DFT results

Compound, Symmetry, Case, Method, Remark, Result
Mn2NF, R-3m, -, GGA-PBEsol, not the ground state, electronic DOS in a window of about ±0.2 eV centered on the Fermi energy 0.750 states/eV per atom; mean Fermi velocity ⟨vF⟩ 2.109 10⁵ m/s; DOS spin polarization near EF -2.56 %; max. atomic spin moment ms 1.924 μ_B
TaNbCN, R3m, -, GGA-PBE, -, electronic DOS in a window of about ±0.2 eV centered on the Fermi energy 0.283 states/eV per atom; mean Fermi velocity ⟨vF⟩ 7.965 10⁵ m/s
L10 NiZn, P4/mmm, -2.4% biaxial strain in the (001) plane, rSCAN, -, electronic DOS in a window of about ±0.2 eV centered on the Fermi energy 0.316 states/eV per atom; mean Fermi velocity ⟨vF⟩ 7.553 10⁵ m/s
MoP, I41md, -, GGA-PBE, -, electronic DOS in a window of about ±0.2 eV centered on the Fermi energy 0.591 states/eV per atom; mean Fermi velocity ⟨vF⟩ 4.070 10⁵ m/s
GeCSi6, R3, "(0001) in-plane biaxial strain of -3%, no out-of-plane cell relaxation", r2SCAN meta-GGA, -, electronic DOS in a window of about ±0.2 eV centered on the Fermi energy 0.133 states/eV per atom; average in-plane stress (tensile positive) -8.059 GPa
GeTaCSn, Pmm2, -, GGA-PBEsol, -, electronic DOS in a window of about ±0.2 eV centered on the Fermi energy 0.507 states/eV per atom; mean Fermi velocity ⟨vF⟩ 4.731 10⁵ m/s
ReSSe, P-3m1, -, PBE+D3(BJ), -, electronic DOS in a window of about ±0.2 eV centered on the Fermi energy 0.640 states/eV per atom; Voigt–Reuss–Hill shear modulus 30.51 GPa; modulus of elasticity (Hill average) 77.24 GPa; elastic tensor component C11 125.5 GPa; elastic tensor component C12 4.44 GPa; elastic tensor component C13 40.87 GPa
ZrMoN2, P-6m2, -, SCAN, -, electronic DOS in a window of about ±0.2 eV centered on the Fermi energy 0.221 states/eV per atom; mean Fermi velocity ⟨vF⟩ 2.317 10⁵ m/s
TaW2CN2, Amm2, -, WC, -, electronic DOS in a window of about ±0.2 eV centered on the Fermi energy 0.330 states/eV per atom
SnPtSe4, P-3m1, -, DFT-LDA, -, electronic DOS in a window of about ±0.2 eV centered on the Fermi energy 0.207 states/eV per atom
HfZrBr3Cl3, P31m, at 0.5 GPa, PBE+D3(BJ), "doubtful: the average over energy may be far from the value at the Fermi level itself, and can even change the other way", electronic DOS in a window of about ±0.2 eV centered on the Fermi energy 0.302 states/eV per atom
NbPtSe4, P2/m, -, r2SCAN+rVV10, -, electronic DOS in a window of about ±0.2 eV centered on the Fermi energy 0.603 states/eV per atom
CuNi3Zn4, I4/mmm, under biaxial strain of -0.8% in the (001) plane, GGA-PBEsol, -, electronic DOS in a window of about ±0.2 eV centered on the Fermi energy 0.340 states/eV per atom; energy difference ΔE with respect to the unstrained lattice 0.586 meV per atom; average in-plane stress (tensile positive) -1.066 GPa
SnGe9, Imm2, -, GFN1-xTB (tight binding), -, electronic DOS in a window of about ±0.2 eV centered on the Fermi energy 0.027 states/eV per atom; Voigt–Reuss–Hill shear modulus 32.00 GPa; modulus of elasticity (Hill average) 83.17 GPa
Co5Pd2, C2/m, under biaxial strain of +3% in the (100) plane, LDA (VWN), -, electronic DOS in a window of about ±0.2 eV centered on the Fermi energy 1.119 states/eV per atom; DOS spin polarization near EF -71.64 %; max. atomic spin moment ms 1.808 μ_B
Co6PtNi, P-6m2, -1.6% uniaxial strain along [0001], GGA-PBEsol, -, electronic DOS in a window of about ±0.2 eV centered on the Fermi energy 0.693 states/eV per atom; DOS spin polarization near EF -51.72 %; max. atomic spin moment ms 1.680 μ_B; energy difference ΔE with respect to the unstrained lattice 3.588 meV per atom; uniaxial normal stress (compression negative) -6.341 GPa